DFT results

Within r2SCAN, tetragonal Ru2SrO8 (I-4, no. 82) is found to have an energy of formation of -1.3 eV/atom.
Within r2SCAN, orthorhombic Sc3O4 (Cmcm, no. 63) is found to have an energy of formation of -3.6 eV/atom.
trigonal germanium monosulfide (P3m1, no. 156) was studied in r2SCAN+rVV10, where its energy of formation equals -0.2 eV/atom. As measured, GeS (Pnma) has a formation enthalpy of -0.358 eV/atom (298 K).
Within r2SCAN, monoclinic Nb2Tl4S11 (C2, no. 5) is found to have an energy of formation of -0.6 eV/atom.
tetragonal InPd5Ti3 (P4/mmm, no. 123) was studied in r2SCAN, where its energy of formation equals -0.6 eV/atom.
Within HSE06+D3, tetragonal Al4GeSiTe2 (I-42m, no. 121) is found to have an energy of formation of -0.2 eV/atom.
Within r2SCAN, monoclinic Ta2Hf6BaSb4S24 (C2/m, no. 12) is found to have an energy of formation of -1.3 eV/atom.
tetragonal Ni2MgO4 (I4_1/amd, no. 141) was studied in HSE06, where its energy of formation equals -1.6 eV/atom.
Within HSE06, tetragonal ThCo2La2SrO8 (P4/mmm, no. 123) is found to have an energy of formation of -2.9 eV/atom.
orthorhombic TiBaN2 (Pbca, no. 61) was studied in r2SCAN, where its energy of formation equals -1.5 eV/atom.
Within r2SCAN, Sc2NiSi6 (Cmmm) is found to have an energy of formation of -0.5 eV/atom.
tetragonal Mo2Y2O7 (I4_1/a, no. 88) was studied in r2SCAN+U, where its energy of formation equals -3.0 eV/atom.
AgAlSnSe4 (I-4) was studied in r2SCAN, where its energy of formation equals -0.6 eV/atom.
Cu2B2O5 (P-1) was studied in r2SCAN+U+rVV10, where its energy of formation equals -1.8 eV/atom.
Within r2SCAN, orthorhombic Cr2Ca3Sr2O7 (Immm, no. 71) is found to have an energy of formation of -2.8 eV/atom.
Within r2SCAN+U+rVV10, orthorhombic VSbO5 (P2_12_12_1, no. 19) is found to have an energy of formation of -1.9 eV/atom.
tetragonal ZnW8Si (P4/nmm, no. 129) was studied in r2SCAN, where its energy of formation equals 0.1 eV/atom.
triclinic MoZr2Y12CaO24 (P-1, no. 2) was studied in r2SCAN, where its energy of formation equals -3.6 eV/atom.
Within r2SCAN, rhombohedral Hf6Li2NaB14 (R-3m, no. 166) is found to have an energy of formation of -0.9 eV/atom.
Within B3LYP, monoclinic AlNi15TlSi7O32 (Cm, no. 8) is found to have an energy of formation of -2.0 eV/atom.
Within r2SCAN, tetragonal Ti2MnLaO6 (P4_2/nmc, no. 137) is found to have an energy of formation of -3.2 eV/atom.
orthorhombic Hf2MnN4 (Pnnm, no. 58) was studied in r2SCAN, where its energy of formation equals -1.3 eV/atom.
Within r2SCAN, trigonal NbZrSrBaO6 (P3, no. 143) is found to have an energy of formation of -3.3 eV/atom.
Y2AgSiAs (R3m) was studied in r2SCAN, where its energy of formation equals -1.0 eV/atom.